Simulation summary

* free-standing (100) slab of polar orthorhombic (Pca21) ZrO2 with 6 cation layers, polar axis: c, adsorbed HCl: 2 per face, cell area: 26 Å²: LDA on r2SCAN+rVV10 geometries (remark: not checked against measurements) surface energy (mean of both faces, relative to the crystal and free HCl at 0 K) -0.42 J/m2, energy relative to the bulk monoclinic (P21/c) phase and free HCl at 0 K -72.2 meV per cation, energy of the crystal that it was cut from relative to the bulk monoclinic (P21/c) phase 40.1 meV per cation, energy change from the bare film (per HCl taken up, negative if favorable) -1.732 eV
* a free-standing (010) film of 6 cation layers cut from antipolar orthorhombic (Pbca) Hf0.5Zr0.5O2, indexed on a 10.0 × 5.2 × 5.1 Å cell, Hf and Zr in alternate planes, bare: LDA on r2SCAN+rVV10 geometries (remark: not checked against measurements) surface energy (mean of both faces) 1.93 J/m2, energy relative to the bulk monoclinic (P21/c) phase 536.7 meV per cation, energy of the crystal that it was cut from relative to the bulk monoclinic (P21/c) phase 26.8 meV per cation, magnitude of the difference between its faces' vacuum levels 0.82 eV